Relaxed structures from a DFT study of these cases:
- P on Si's site with added H near the interface of nitrided SiO2 on the polar faces of 4H-SiC
- P on Si's site near the interface of nitrided SiO2 on the polar faces of 4H-SiC

They can include metastable forms and reference structures, such as a clean host or a free molecule. Learned potentials proposed many of the starting structures, and made any amorphous part.

A periodic cell (C83H4N13O62PSi121, charge +2), relaxed in r2SCAN:
284
Lattice="11.0972 0 0 -0.4268 11.089 0 -0.4669 -0.38 26.8402" pbc="T T T"
C 7.989 0.699 0.548
C 2.03 2.056 0.715
C 3.289 7.284 0.693
C 0.211 7.945 0.686
C 10.133 2.937 0.798
C 6.346 6.51 0.754
N 5.009 1.374 0.928
C 1.219 5.054 0.867
N 8.378 8.783 0.89
N 5.409 9.563 0.869
N 2.453 10.247 0.946
N 10.546 10.968 0.902
N 7.099 3.603 0.978
N 4.197 4.28 0.977
N 9.254 5.82 1.012
Si 7.107 10.006 1.246
Si 9.732 1.133 1.302
Si 6.685 1.898 1.347
Si 5.032 7.848 1.269
Si 1.997 8.547 1.325
Si 10.05 9.286 1.288
Si 1.58 0.322 1.353
Si 3.76 2.585 1.355
Si 0.767 3.328 1.42
Si 8.781 4.131 1.427
Si 5.846 4.773 1.432
Si 2.948 5.511 1.421
Si 8.053 7.072 1.398
Si 4.143 10.755 1.354
Si -0.154 6.246 1.461
C 9.687 1.13 3.216
C 6.713 1.853 3.248
C 4.998 7.768 3.197
C 1.997 8.493 3.23
C 10.129 9.235 3.212
C 7.133 10.025 3.187
C 1.581 0.374 3.252
C 3.717 2.587 3.262
C 0.749 3.33 3.296
C 8.836 4.083 3.303
C 5.86 4.823 3.306
C 2.886 5.559 3.297
C -0.115 6.283 3.321
C 7.984 7.053 3.281
C 4.146 10.729 3.25
Si 6.703 8.294 3.849
Si 8.841 10.483 3.836
Si 6.281 0.136 3.869
Si 3.292 0.865 3.881
Si 0.303 1.601 3.875
Si 8.411 2.348 3.883
Si 5.429 3.085 3.893
Si 2.457 3.824 3.906
Si 10.551 4.556 3.916
Si 7.561 5.324 3.915
Si 4.588 6.059 3.896
Si 1.595 6.782 3.898
Si 9.694 7.534 3.897
Si 3.715 9.001 3.851
Si 0.726 9.734 3.862
C 6.281 0.133 5.783
C 3.295 0.868 5.788
C 0.304 1.603 5.781
C 8.416 2.346 5.789
C 5.434 3.087 5.796
C 2.451 3.828 5.802
C 10.554 4.563 5.808
C 7.562 5.32 5.806
C 4.585 6.059 5.793
C 1.593 6.786 5.8
C 9.694 7.533 5.796
C 6.7 8.279 5.77
C 3.717 8.999 5.772
C 0.732 9.732 5.773
C 8.841 10.477 5.757
Si 1.586 0.366 6.373
Si 9.694 1.105 6.381
Si 6.711 1.854 6.406
Si 3.729 2.594 6.402
Si 0.741 3.33 6.398
Si 8.837 4.08 6.397
Si 5.855 4.82 6.41
Si 2.881 5.559 6.402
Si -0.122 6.299 6.399
Si 7.983 7.046 6.405
Si 5.001 7.779 6.402
Si 2.014 8.508 6.402
Si 10.122 9.255 6.394
Si 7.133 9.994 6.392
Si 4.147 10.723 6.395
C 1.59 0.361 8.275
C 9.697 1.102 8.284
C 6.711 1.858 8.313
C 3.73 2.595 8.306
C 0.741 3.33 8.305
C 8.831 4.086 8.284
C 5.85 4.817 8.312
C 2.882 5.557 8.295
C -0.126 6.304 8.29
C 7.986 7.043 8.312
C 5 7.774 8.307
C 2.013 8.507 8.321
C 10.125 9.26 8.31
C 7.133 9.993 8.303
C 4.146 10.723 8.313
Si -0.107 -0.107 8.901
Si 7.991 0.624 8.926
Si 5.004 1.362 8.93
Si 2.032 2.069 8.87
Si 10.093 2.839 8.861
Si 7.133 3.591 8.927
Si 4.147 4.324 8.939
Si 1.171 5.092 8.882
Si 9.271 5.805 8.921
Si 6.277 6.542 8.933
Si 3.299 7.273 8.938
Si 0.298 8.018 8.933
Si 8.415 8.77 8.928
Si 5.428 9.488 8.932
Si 2.437 10.231 8.913
C 10.082 2.841 10.726
C 8.008 0.63 10.843
C 5 1.363 10.84
C 2.025 2.008 10.791
C 7.137 3.598 10.834
C 1.173 5.091 10.757
C 9.275 5.805 10.836
C 6.279 6.542 10.839
C 8.426 8.79 10.833
C 5.415 9.481 10.845
C -0.05 -0.084 10.866
C 4.138 4.315 10.861
C 3.289 7.27 10.855
C 0.288 8.017 10.854
C 2.401 10.254 10.871
Si 0.709 3.335 11.167
P 1.606 0.365 11.446
Si 9.714 1.166 11.44
Si 6.708 1.877 11.442
Si 8.852 4.078 11.434
Si 7.992 7.051 11.436
Si 3.72 2.591 11.475
Si 5.864 4.82 11.482
Si 2.849 5.536 11.491
Si -0.119 6.28 11.471
Si 4.996 7.745 11.492
Si 1.99 8.465 11.481
Si 10.126 9.263 11.48
Si 7.127 9.999 11.461
Si 4.168 10.73 11.463
C 0.7 3.387 12.903
C 1.749 0.22 13.346
C 6.66 1.889 13.315
C 7.998 7.07 13.303
C 4.175 10.691 13.348
C 9.688 1.197 13.358
C 3.663 2.599 13.387
C 8.882 4.077 13.369
C 5.896 4.831 13.401
C 2.828 5.483 13.438
C -0.122 6.312 13.437
C 4.982 7.712 13.416
C 2.011 8.421 13.356
C 10.124 9.327 13.386
C 7.128 10.012 13.352
H 0.918 0.701 13.909
Si 2.202 3.744 13.911
Si -0.42 4.526 13.893
Si 7.641 5.358 13.944
Si 3.711 8.96 13.937
Si 6.277 0.156 13.966
Si 3.415 0.863 14.001
Si 0.034 2.176 14.03
Si 8.336 2.396 13.953
Si 5.408 3.138 14.017
Si 9.658 7.608 13.974
Si 6.702 8.265 13.986
Si 0.758 9.596 14.047
Si 8.804 10.553 13.981
Si 4.555 5.959 14.075
Si 1.592 6.714 14.105
C 0.686 3.428 15.27
O 7.948 5.487 15.549
H 6.709 8.262 15.466
O 3.635 0.945 15.624
O 8.38 2.207 15.583
O 3.502 8.936 15.552
O 8.56 10.765 15.601
N 6.301 0.416 15.701
O 4.545 5.677 15.707
N 9.497 7.818 15.675
N 5.36 3.103 15.765
N 0.766 9.425 15.788
N 1.642 6.794 15.871
Si 7.915 0.765 16.233
Si 5.048 1.463 16.32
Si 2.162 8.43 16.319
H 0.632 3.409 16.355
Si 8.967 6.368 16.458
O 10.343 5.489 16.698
Si -0.608 8.811 16.704
Si 5.011 4.504 16.765
Si 0.608 6.275 17.201
O 6.134 5.187 17.713
O 0.047 7.719 17.713
O 7.902 0.886 17.8
O 3.914 3.934 17.846
O 8.195 6.831 17.762
O 2.616 8.42 17.837
O 9.809 9.753 17.811
O 4.883 1.515 17.922
O 1.152 5.666 18.611
Si 6.859 6.372 18.552
O 5.916 7.678 18.712
Si 3.988 2.596 18.785
O 0.251 0.706 18.874
O 2.503 2.004 18.977
Si 10.012 10.494 19.241
Si 7.607 0.378 19.31
O 2.037 10.431 19.326
O 5.999 10.351 19.324
Si 2.455 8.87 19.377
Si 1.71 0.757 19.593
Si 5.514 8.85 19.768
O 8.551 10.794 19.78
O 7.441 5.816 19.938
Si 0.679 6.377 20.048
O 3.924 8.807 20.027
O 10.14 6.217 20.109
O 1.415 7.843 20.087
O 7.424 1.73 20.162
O 4.637 2.808 20.23
O -0.371 9.821 20.564
Si 8.807 5.522 20.764
O 8.928 3.895 20.868
O 1.446 0.853 21.197
O 6.227 8.459 21.153
Si 7.925 2.714 21.365
O 1.198 5.653 21.398
Si 5.133 2.617 21.761
Si 0.217 10.668 21.849
O 6.551 3.389 21.917
O 5.441 1.072 22.162
O 8.578 6.145 22.224
O 7.592 10.438 22.164
O 8.662 1.844 22.516
Si 6.609 9.213 22.517
O 10.527 0.045 22.779
O 3.981 3.121 22.756
O 1.262 9.886 22.808
Si 8.973 0.33 23.013
Si 1.301 5.781 23.006
O 5.31 9.808 23.264
O 2.36 6.918 23.445
Si 5.276 0.236 23.541
Si 7.732 6.615 23.498
O 7.349 8.17 23.458
O 1.831 4.37 23.558
O 6.398 5.711 23.663
O -0.094 6.132 23.732
O 3.714 0.222 23.869
Si 3.186 3.661 24.045
Si 2.038 10.348 24.165
O 8.622 0.009 24.578
O 4.597 7.316 24.719
O 6.134 0.87 24.785
O 4.204 4.677 24.787
Si 5.302 5.857 24.831
O 8.637 6.531 24.816
Si 2.998 7.52 24.794
O 2.578 9.053 24.945
O 1.505 0.123 25.131
O 2.653 2.53 25.075
Si 10.129 6.05 25.091
O -0.054 2.153 25.207
O 8.267 2.369 25.353
Si 7.598 0.867 25.51
O 9.989 4.468 25.465
Si 1.425 1.648 25.674
Si 9.736 2.91 25.814
O 2.522 6.693 26.121
O -0.284 7.141 26.121
O 6.143 5.847 26.209
H 0.795 4.68 26.616

A periodic cell (C83H4N13O62PSi121, charge +2), relaxed in r2SCAN:
284
Lattice="11.0972 0 0 -0.4268 11.089 0 -0.4669 -0.38 26.8402" pbc="T T T"
C 7.989 0.698 0.544
C 2.03 2.055 0.711
C 3.29 7.285 0.69
C 0.212 7.944 0.682
C 10.133 2.936 0.794
C 6.346 6.51 0.751
N 5.009 1.374 0.925
C 1.219 5.054 0.864
N 8.378 8.783 0.888
N 5.41 9.563 0.866
N 2.454 10.247 0.942
N 10.546 10.967 0.898
N 7.099 3.603 0.975
N 4.197 4.28 0.974
N 9.254 5.819 1.01
Si 7.107 10.005 1.243
Si 1.58 0.322 1.349
Si 9.731 1.132 1.298
Si 6.685 1.898 1.344
Si 5.032 7.848 1.267
Si 1.997 8.547 1.322
Si 10.05 9.285 1.284
Si 3.76 2.585 1.351
Si 0.767 3.327 1.417
Si 8.781 4.13 1.423
Si 5.846 4.773 1.429
Si 2.949 5.511 1.418
Si 8.053 7.072 1.395
Si 4.143 10.754 1.351
Si -0.154 6.245 1.458
C 1.581 0.375 3.249
C 9.687 1.13 3.213
C 6.714 1.853 3.245
C 4.998 7.769 3.195
C 1.996 8.493 3.228
C 10.129 9.235 3.209
C 7.133 10.024 3.185
C 4.146 10.729 3.248
C 3.717 2.588 3.259
C 0.749 3.33 3.292
C 8.836 4.083 3.3
C 5.86 4.823 3.303
C 2.886 5.56 3.294
C -0.115 6.283 3.318
C 7.984 7.053 3.279
Si 6.703 8.293 3.848
Si 3.714 9.001 3.849
Si 8.841 10.483 3.834
Si 6.28 0.136 3.867
Si 3.291 0.866 3.877
Si 0.302 1.601 3.872
Si 8.411 2.348 3.881
Si 5.43 3.085 3.89
Si 2.457 3.825 3.902
Si 10.552 4.556 3.913
Si 7.562 5.324 3.912
Si 4.588 6.059 3.893
Si 1.595 6.783 3.896
Si 9.694 7.534 3.895
Si 0.725 9.734 3.859
C 6.279 0.134 5.782
C 3.294 0.87 5.784
C 0.303 1.605 5.778
C 8.417 2.346 5.787
C 5.436 3.088 5.792
C 2.451 3.831 5.799
C 10.554 4.564 5.806
C 7.563 5.319 5.804
C 4.585 6.059 5.791
C 1.592 6.788 5.798
C 9.693 7.533 5.794
C 6.7 8.278 5.769
C 3.715 9 5.77
C 0.73 9.733 5.77
C 8.84 10.477 5.756
Si 1.585 0.367 6.369
Si 9.694 1.106 6.38
Si 6.712 1.855 6.403
Si 3.73 2.597 6.397
Si 0.741 3.331 6.395
Si 8.838 4.08 6.396
Si 5.857 4.82 6.407
Si 2.881 5.561 6.4
Si -0.123 6.3 6.397
Si 7.983 7.046 6.404
Si 4.999 7.779 6.399
Si 2.012 8.511 6.402
Si 10.121 9.255 6.394
Si 7.132 9.994 6.391
Si 4.144 10.725 6.392
C 1.588 0.365 8.268
C 9.698 1.101 8.285
C 6.713 1.859 8.31
C 3.733 2.6 8.299
C 0.742 3.331 8.302
C 8.834 4.084 8.285
C 5.854 4.818 8.31
C 2.882 5.563 8.293
C -0.128 6.304 8.289
C 7.986 7.042 8.313
C 4.997 7.775 8.304
C 2.007 8.513 8.322
C 10.124 9.259 8.311
C 7.129 9.992 8.302
C 4.14 10.726 8.31
Si -0.103 -0.109 8.899
Si 7.99 0.623 8.923
Si 5.005 1.364 8.923
Si 2.035 2.071 8.861
Si 10.098 2.838 8.862
Si 7.136 3.591 8.928
Si 4.15 4.33 8.932
Si 1.17 5.095 8.879
Si 9.271 5.802 8.925
Si 6.276 6.545 8.932
Si 3.294 7.282 8.937
Si 0.295 8.015 8.938
Si 8.413 8.768 8.927
Si 5.421 9.49 8.927
Si 2.429 10.239 8.915
C 10.097 2.833 10.733
C 8.008 0.624 10.845
C 5.004 1.366 10.829
C 2.038 2.013 10.774
C 7.145 3.596 10.837
C 1.174 5.095 10.753
C 9.276 5.796 10.841
C 6.275 6.547 10.839
C 8.42 8.785 10.833
C 5.4 9.485 10.836
C -0.041 -0.088 10.864
C 4.143 4.329 10.852
C 3.277 7.29 10.854
C 0.28 8.009 10.861
C 2.387 10.27 10.88
Si 0.731 3.336 11.156
Si 9.726 1.146 11.418
Si 6.709 1.876 11.441
Si 8.867 4.065 11.446
Si 7.992 7.043 11.438
Si 7.109 9.987 11.449
P 1.603 0.394 11.466
Si 3.735 2.601 11.459
Si 5.871 4.824 11.48
Si 2.852 5.556 11.473
Si -0.119 6.265 11.49
Si 4.985 7.751 11.489
Si 1.972 8.487 11.491
Si 10.122 9.256 11.482
Si 4.155 10.738 11.457
C 0.767 3.36 12.891
C 9.552 1.091 13.312
C 6.653 1.88 13.312
C 7.999 7.051 13.304
C 7.059 9.967 13.338
C 4.141 10.706 13.34
C 1.623 0.412 13.422
C 3.701 2.625 13.363
C 8.916 4.033 13.383
C 5.913 4.834 13.399
C 2.843 5.544 13.415
C 4.957 7.718 13.415
C 1.962 8.494 13.368
C 10.102 9.306 13.387
C -0.12 6.247 13.456
Si 8.326 2.373 13.95
Si 2.295 3.816 13.877
Si -0.361 4.396 13.93
Si 7.67 5.331 13.943
Si 3.681 8.981 13.936
Si 6.246 0.151 13.961
Si 3.395 0.892 13.991
Si 0.692 1.957 13.987
Si 5.425 3.14 14.008
Si 9.673 7.568 13.974
Si 6.677 8.23 13.984
Si 8.717 10.445 13.956
Si 4.567 5.971 14.069
Si 1.57 6.75 14.103
Si 0.706 9.716 14.078
H 10.263 1.188 14.196
C 0.883 3.363 15.25
O 7.967 5.455 15.549
H 6.696 8.232 15.464
O 3.628 0.973 15.614
O 8.4 2.162 15.574
O 3.482 8.971 15.553
O 8.532 10.715 15.576
N 6.286 0.406 15.695
O 4.541 5.672 15.698
N 9.498 7.792 15.674
N 5.372 3.105 15.759
N 0.732 9.454 15.812
N 1.645 6.822 15.867
Si 7.906 0.732 16.223
Si 5.047 1.469 16.314
H 0.918 3.312 16.337
Si 2.139 8.464 16.317
Si 8.995 6.329 16.452
O 10.383 5.459 16.669
Si -0.631 8.798 16.712
Si 5.015 4.503 16.758
Si 0.624 6.274 17.195
O 6.139 5.187 17.705
O 0.034 7.705 17.715
O 7.904 0.852 17.789
O 3.918 3.932 17.839
O 8.237 6.778 17.768
O 2.591 8.459 17.834
O 9.757 9.718 17.824
O 4.885 1.514 17.917
Si 6.884 6.355 18.547
O 1.168 5.669 18.607
O 5.966 7.68 18.696
O 0.292 0.654 18.825
Si 3.993 2.596 18.783
O 2.508 2.005 18.98
Si 10.018 10.481 19.234
Si 7.619 0.381 19.313
O 6.026 10.339 19.341
Si 2.472 8.869 19.389
O 2.091 10.439 19.395
Si 1.722 0.751 19.595
O 9.008 -0.244 19.799
Si 5.542 8.832 19.764
O 7.446 5.798 19.941
Si 0.689 6.375 20.045
O 3.952 8.766 20.007
O 7.42 1.744 20.145
O 10.149 6.211 20.11
O 1.428 7.841 20.089
O 4.644 2.813 20.227
O -0.365 9.808 20.556
Si 8.816 5.518 20.767
O 8.94 3.892 20.878
O 1.402 0.871 21.188
O 6.237 8.434 21.156
Si 7.93 2.711 21.36
O 1.206 5.648 21.394
Si 5.139 2.617 21.758
Si 0.21 10.665 21.841
O 6.558 3.385 21.919
O 5.444 1.07 22.153
O 8.581 6.154 22.221
O 7.582 10.429 22.157
O 8.665 1.829 22.504
Si 6.604 9.202 22.517
O 10.52 0.014 22.782
O 3.986 3.119 22.753
O 1.272 9.896 22.792
Si 8.968 0.317 23.006
Si 1.304 5.777 23.003
O 5.301 9.802 23.252
O 2.361 6.917 23.441
Si 5.277 0.234 23.532
Si 7.734 6.615 23.498
O 7.343 8.169 23.469
O 1.835 4.367 23.555
O 6.401 5.707 23.661
O -0.091 6.127 23.728
O 3.715 0.228 23.863
Si 3.19 3.658 24.043
Si 2.041 10.351 24.155
O 8.617 0.001 24.572
O 4.599 7.315 24.714
O 6.134 0.865 24.778
O 4.206 4.675 24.785
Si 5.304 5.856 24.828
O 8.64 6.527 24.814
Si 3 7.521 24.789
O 2.58 9.055 24.933
O 1.506 0.122 25.124
O 2.655 2.528 25.073
Si 10.132 6.047 25.087
O -0.053 2.15 25.203
O 8.269 2.364 25.347
Si 7.597 0.863 25.505
O 9.991 4.465 25.462
Si 1.426 1.646 25.669
Si 9.736 2.906 25.809
O 2.524 6.697 26.117
O -0.282 7.139 26.118
O 6.144 5.848 26.207
H 0.796 4.68 26.613

A periodic cell (C83H4N13O62PSi121), relaxed in r2SCAN:
284
Lattice="11.0972 0 0 -0.4268 11.089 0 -0.4669 -0.38 26.8402" pbc="T T T"
C 7.985 0.69 0.547
C 2.027 2.048 0.714
C 3.286 7.275 0.696
C 0.207 7.933 0.689
C 10.13 2.927 0.801
C 6.341 6.5 0.756
N 5.005 1.364 0.929
C 1.216 5.044 0.869
N 8.375 8.771 0.891
N 5.406 9.551 0.87
N 2.449 10.235 0.944
N 10.543 10.956 0.902
N 7.095 3.594 0.979
N 4.194 4.271 0.977
N 9.251 5.808 1.011
Si 9.729 1.122 1.31
Si 5.027 7.837 1.281
Si 1.993 8.536 1.335
Si 10.046 9.273 1.299
Si 7.104 9.993 1.255
Si 1.577 0.311 1.36
Si 6.681 1.889 1.356
Si 3.757 2.575 1.365
Si 0.764 3.318 1.429
Si 8.778 4.12 1.438
Si 5.843 4.762 1.441
Si 2.945 5.501 1.429
Si 8.05 7.06 1.407
Si 4.139 10.743 1.363
Si -0.158 6.234 1.47
C 9.684 1.119 3.217
C 6.71 1.842 3.249
C 4.994 7.755 3.199
C 1.992 8.481 3.233
C 10.126 9.222 3.215
C 7.13 10.013 3.187
C 1.578 0.365 3.252
C 3.711 2.577 3.263
C 0.746 3.319 3.298
C 8.833 4.072 3.306
C 5.856 4.812 3.309
C 2.882 5.547 3.299
C -0.119 6.27 3.323
C 7.982 7.039 3.283
C 4.142 10.718 3.25
Si 8.839 10.472 3.848
Si 6.277 0.124 3.877
Si 3.287 0.855 3.892
Si 0.3 1.59 3.889
Si 8.408 2.337 3.895
Si 5.423 3.074 3.904
Si 2.452 3.813 3.92
Si 10.549 4.544 3.932
Si 7.558 5.311 3.928
Si 4.582 6.045 3.91
Si 1.591 6.769 3.913
Si 9.693 7.52 3.912
Si 6.701 8.279 3.858
Si 3.711 8.99 3.862
Si 0.722 9.724 3.874
C 6.277 0.121 5.778
C 3.291 0.858 5.787
C 0.3 1.592 5.784
C 8.414 2.334 5.791
C 5.426 3.076 5.795
C 2.445 3.817 5.807
C 10.552 4.549 5.815
C 7.561 5.303 5.811
C 4.577 6.042 5.8
C 1.588 6.772 5.805
C 9.694 7.516 5.803
C 6.698 8.261 5.765
C 3.713 8.987 5.77
C 0.729 9.723 5.774
C 8.839 10.465 5.758
Si 1.583 0.359 6.396
Si 9.693 1.095 6.403
Si 6.704 1.845 6.413
Si 3.721 2.583 6.422
Si 0.737 3.316 6.425
Si 8.838 4.064 6.42
Si 5.853 4.805 6.426
Si 2.87 5.544 6.429
Si -0.121 6.281 6.428
Si 7.982 7.03 6.42
Si 4.996 7.765 6.411
Si 2.009 8.498 6.416
Si 10.12 9.242 6.411
Si 7.128 9.977 6.395
Si 4.143 10.713 6.405
C 1.589 0.356 8.28
C 9.694 1.09 8.293
C 6.702 1.852 8.298
C 3.719 2.586 8.311
C 0.739 3.311 8.314
C 8.838 4.067 8.298
C 5.852 4.803 8.314
C 2.868 5.541 8.315
C -0.121 6.279 8.313
C 7.987 7.026 8.314
C 4.994 7.758 8.299
C 2.007 8.498 8.311
C 10.125 9.244 8.308
C 7.125 9.971 8.283
C 4.14 10.714 8.302
Si -0.101 -0.123 8.927
Si 7.971 0.606 8.909
Si 4.997 1.354 8.937
Si 2.02 2.061 8.923
Si 10.109 2.826 8.908
Si 7.14 3.577 8.945
Si 1.161 5.048 8.948
Si 9.272 5.786 8.948
Si 6.275 6.531 8.943
Si 3.289 7.268 8.945
Si 8.413 8.757 8.932
Si 5.417 9.476 8.93
Si 2.43 10.223 8.932
Si 4.148 4.312 8.954
Si 0.298 8.001 8.951
C 7.96 0.601 10.781
C 4.992 1.361 10.829
C 2.022 2.003 10.828
C 10.099 2.813 10.771
C 7.154 3.586 10.844
C 1.161 5.023 10.837
C 9.279 5.787 10.85
C 6.279 6.536 10.838
C 3.278 7.275 10.838
C 8.42 8.775 10.824
C 5.397 9.469 10.824
C 2.392 10.251 10.848
C -0.048 -0.103 10.852
C 4.15 4.316 10.854
C 0.288 7.997 10.854
Si 9.662 1.104 11.392
Si 6.704 1.86 11.439
Si 0.708 3.253 11.39
Si 7.997 7.039 11.445
Si 7.103 9.979 11.442
Si 3.721 2.594 11.489
Si 8.882 4.056 11.484
Si 5.876 4.811 11.488
Si 2.861 5.547 11.485
Si -0.113 6.261 11.51
Si 4.984 7.741 11.487
Si 1.985 8.484 11.489
Si 10.128 9.258 11.48
Si 4.146 10.725 11.457
P 1.603 0.369 11.551
C 9.517 1.053 13.205
C 0.737 3.259 13.157
C 1.692 0.323 13.328
C 6.682 1.883 13.305
C 8.01 7.057 13.305
C 7.074 9.965 13.324
C 4.163 10.715 13.331
C 3.709 2.638 13.376
C 8.942 4.059 13.42
C 5.927 4.832 13.398
C 2.884 5.563 13.374
C -0.109 6.302 13.445
C 4.975 7.723 13.405
C 1.985 8.477 13.36
C 10.115 9.317 13.37
H 10.547 1.22 13.536
Si 6.258 0.151 13.937
Si 3.336 0.886 13.947
Si 8.401 2.346 13.921
Si 2.309 3.865 13.915
Si 7.68 5.335 13.948
Si 3.694 8.994 13.915
Si 8.743 10.492 13.92
Si 5.436 3.127 13.991
Si -0.302 4.487 13.983
Si 4.579 5.978 14.043
Si 9.687 7.605 13.96
Si 6.689 8.246 13.967
Si 0.738 9.763 14.023
Si 1.603 6.754 14.083
Si 0.561 2.202 14.891
C 1.165 3.906 15.418
H 6.699 8.244 15.449
O 3.506 8.981 15.539
O 3.614 0.961 15.585
O 8.386 2.165 15.558
O 7.936 5.507 15.563
O 8.517 10.703 15.555
N 6.283 0.4 15.681
O 4.553 5.677 15.683
N 9.502 7.835 15.665
N 5.373 3.097 15.753
N 0.753 9.49 15.78
N 1.65 6.864 15.854
Si 7.911 0.73 16.184
Si 5.028 1.452 16.273
Si 2.142 8.502 16.28
Si 8.962 6.399 16.448
H 1.343 4.11 16.474
Si 5.015 4.498 16.727
O 10.326 5.522 16.723
Si -0.603 8.846 16.672
Si 0.615 6.309 17.155
O 6.126 5.188 17.703
O 0.053 7.752 17.696
O 7.904 0.845 17.765
O 3.926 3.938 17.836
O 8.181 6.863 17.756
O 2.602 8.5 17.811
O 9.791 9.758 17.809
O 4.855 1.497 17.889
Si 6.851 6.374 18.524
O 1.157 5.705 18.587
Si 3.986 2.59 18.748
O 5.897 7.672 18.714
O 0.24 0.72 18.88
O 2.49 2.035 18.986
Si 10.002 10.503 19.223
Si 7.607 0.374 19.271
O 5.999 10.347 19.329
Si 2.445 8.902 19.352
O 2.041 10.468 19.369
Si 1.696 0.787 19.592
O 8.975 -0.279 19.788
Si 5.499 8.849 19.756
O 7.434 5.818 19.92
Si 0.675 6.407 20.009
O 3.911 8.817 20.018
O 7.417 1.731 20.127
O 10.134 6.23 20.101
O 1.41 7.874 20.076
O 4.638 2.782 20.207
O -0.383 9.834 20.56
Si 8.802 5.525 20.735
O 8.925 3.896 20.849
O 1.416 0.886 21.201
O 6.198 8.455 21.153
Si 7.922 2.709 21.329
O 1.189 5.684 21.373
Si 5.133 2.603 21.732
Si 0.206 10.683 21.835
O 6.549 3.379 21.895
O 5.447 1.063 22.156
O 8.568 6.133 22.207
O 7.587 10.424 22.162
O 8.653 1.836 22.489
Si 6.598 9.204 22.511
O 3.988 3.106 22.742
O 10.52 0.039 22.786
O 1.258 9.902 22.794
Si 8.963 0.328 22.999
Si 1.294 5.784 22.979
O 5.312 9.806 23.277
O 2.35 6.917 23.442
O 7.338 8.156 23.448
Si 5.278 0.237 23.539
O 1.834 4.367 23.511
Si 7.728 6.602 23.483
O 6.394 5.699 23.662
O -0.095 6.119 23.728
O 3.714 0.226 23.864
Si 3.18 3.656 24.019
Si 2.035 10.352 24.152
O 8.611 0.012 24.567
O 4.59 7.31 24.704
O 6.129 0.875 24.785
O 4.192 4.675 24.768
Si 5.295 5.851 24.826
O 8.636 6.52 24.8
Si 2.992 7.518 24.79
O 2.575 9.054 24.926
O 1.506 0.123 25.125
O 2.636 2.536 25.057
Si 10.127 6.041 25.087
O -0.059 2.146 25.209
O 8.264 2.365 25.353
Si 7.593 0.864 25.513
O 9.986 4.46 25.462
Si 1.422 1.646 25.675
Si 9.732 2.903 25.822
O 2.521 6.696 26.119
O -0.292 7.133 26.119
O 6.128 5.84 26.207
H 0.792 4.671 26.618
